Computed values

compound  symmetry  case  method  enthalpy difference with respect to the P-3m1 structure [meV atom⁻¹]
CoCu  Pm-3m  at 10 GPa  MEAM (force field)  255.5